Simulation summary

Compound	Symmetry	Case	Functional	Remark	Result
cubic purple plague (AuAl2)	Fm-3m	Mn(Au) center	DFT-r2SCAN	-	Bader charge on Mn -2.38 e; Mn site moment, m(Mn) 2.73 μ_B; Ω_rel -0.9 Å3; minimum Mn-Al distance 2.55 angstrom
hexagonal lanthana	P-3m1	Ni(La) center, charge -1, spin 1, about C3v symmetry, nucleus: La with 7 O at 2.35 to 2.82 Å, 5.38 Å from the atom with the most spin	DFT-HSE06	-	spin density integrated over the atom's Voronoi cell 0.002 electrons
Al3Sc	Pm-3m	Be migration by the vacancy mechanism, on Al's site, paired with a vacancy of Al	RPBE on r2SCAN geometries	the same calculation in r2SCAN missed its lab check	extrinsic diffusion activation energy (fixed vacancy concentration) 1.02 eV
a single Mo adatom on Pt(111) with a quarter monolayer of Cl	-	-	DFT-PBEsol	not checked against measurements; a lower route may have been missed; it has partly or wholly broken a bond of the surface; the clean slab's structure differs between functionals; the added element's arrangement is assumed	adatom migration barrier for hopping in the most favorable direction 0.484 eV
GaAs (F-43m) with F on 6.25% of the As sites (1.4×10²¹ cm⁻³)	-	periodic array of neutral dopants, at the undoped r2SCAN lattice, site symmetry mm2, no spin-orbit coupling	HSE06 on r2SCAN geometries	not checked against measurements; the host is distorted throughout the cell; one dopant per cell can't show mixed charge states	number of free charge carriers in the host bands per impurity atom 0.00
pre-reaction complex of the gas-phase protolysis InCl2F + HF → InClF2 + HCl	-	total electron spin 0	ωB97M-V//ωB97X-D3(BJ)	not checked against measurements	H_rel (298 K, separated reactants as zero) -42.5 kJ/mol
(101) surface of α-cristobalite SiO2 with a single-silanol density of 4.9 nm⁻²	-	C atom (in C12H29HfN3; bonded to 2 H, N and C; one of 5 alike) of the adsorbed product of the step O-Hf(NEt2)3* + H → O-Hf(NEt2)2(NEtCHMe)* + H2 (earlier: Hf(NEt2)4 binds at O-H and loses NEt2 as HNEt2), adsorbed at a surface density of 0.61 × 10¹⁴ per cm²	PBEsol ΔSCF on r2SCAN+rVV10 geometries	not checked against measurements; the product may have lower forms	core-level C 1s binding-energy shift (relative to C bonded to 2 H, N and C in gaseous Hf(NEt2)4, a mean over 8 such atoms) 0.06 eV
theta-aluminum oxide	-	Si(Al)–Si(Al) complex, charge -1, spin 1/2, on the Al site with 4 O at a mean 1.77 Å and the Al site with 6 O at a mean 1.93 Å, about Cs symmetry, nucleus: Si with 3 O at 1.62 to 1.66 Å and 1 Si at 2.23 Å, part of the defect, 2.23 Å from the atom with the most spin	r2SCAN on HSE06 geometries	this charge is never the stable one	spin density integrated over the atom's Voronoi cell 0.060 electrons
Pt_1 on Ir(100)	-	-	r2SCAN+rVV10	this method missed its lab check on barriers	adatom migration barrier for hopping in the most favorable direction 1.048 eV; exchange diffusion barrier with a surface atom 1.049 eV
amorphous In-Zn oxide (In:Zn = 1:1)	-	O atom (neighbours Zn at 1.94 Å (which has 4 O), Zn at 2.04 Å (4 O), In at 2.17 Å (6 O), In at 2.45 Å (4 O); 3.85 Å from the defect) at an O vacancy (charge 0; the missing O was bonded to 1 In and 2 Zn; nearest metals Zn at 1.7 Å, In at 1.8 Å, Zn at 2.3 Å, Zn at 3.4 Å and Zn at 3.5 Å), 1 eV broadening, energy scale calibrated to ZnO's measured peak	r2SCAN with a full core hole	not checked against measurements; a learned potential made the glass; the structure isn't a minimum in HSE06	O K-edge XAS cross section at the maximum of the sole peak 0.92 Mb
SiCl2N(C(CH3)(NCH(CH3)2))(CH(CH3)2) adsorbed on Ni/Si-terminated NiSi(010) (axes b < a < c)	-	-	rev-vdW-DF2	-	q_ads (Bader) -1.37 e; ΔΦ (after minus before adsorption) at one adsorbate per 1.73 nm² -0.51 eV; ω_max of the adsorbate (harmonic) 3072 cm-1
S vacancy near the interface between amorphous SiO2 and monolayer MoS2, SiO2 on top	-	interface 1, 1.5 Å into the single-layer MoS2, bonded to 3 Mo	r2SCAN+rVV10	one site in one model; one charge is only metastable; a nearby site is lower; a lower state of another sort isn't counted; includes a wider rearrangement of the stack; not converged with the cell's size; a broken-symmetry spin state; the same calculation in HSE06 missed its lab check	thermodynamic charge transition level ε(-1/-2) relative to the valence band maximum of monolayer MoS2 2.09 eV
As-terminated In0.5Ga0.5As(001) capped with Al2O3	-	Ga atom (bonded to 1 S at 2.28 Å and 3 As at 2.49 to 2.54 Å; bonded to the added S; 2.5 Å into the In0.5Ga0.5As from the interface) at an As dangling bond (backed by one As, one Ga and one In) with S in place of the As (charge -2; 1.0 Å into the In0.5Ga0.5As from the interface) in a stack	r2SCAN ΔSCF on HSE06 geometries	atoms' shifts narrowly missed their lab check; one small model of the interface; the alloy is an ordered stand-in; includes a wider rearrangement of the stack	Ga 2p core-level shift relative to the mean binding energy inside defect-free In0.5Ga0.5As -0.52 eV
BN	F-43m	interstitial B, net spin 1 μB at charge 0 and 0 μB at charge -1	DD-r2SCAN	-	ΔQ (0/-1) 0.43 amu^½ Å; largest atom displacement on changing charge state, 0/-1 0.05 angstrom
Si28B6P4O75 model of BPSG with three B and two P for every 14 Si	-	reaction Si-O + HCl → Si-Cl + H-O of one molecule with one Si-O bond, one typical bond, r = 1.61 Å, θ(Si–O–Si) = 150°, nearest neighbors of attacked Si: 4 O, of leaving O: 2 Si	r2SCAN on r2SCAN+rVV10 geometries	the same calculation in r2SCAN+rVV10 missed its lab check on reaction energies; the glass is a bond-switching model	ΔE_rxn (vs. free molecule + empty glass, negative = favourable) 1.21 eV
aqueous complex formation ([TiO(H2O)5]^2+ + C10H16N2O8 = [Ti(C10H14N2O8)(H2O)2]^2+ + 4 H2O)	-	ligand, in any protonation state: ethylenediaminetetraacetate	ωB97M-V/C-PCM//B3LYP-D4 with no outer waters	not checked against measurements, and ωB97M-V/SMD's mean absolute error on binding constants is 9.3 log units	logarithm of the equilibrium constant (log_10 K) at 25 °C 13.9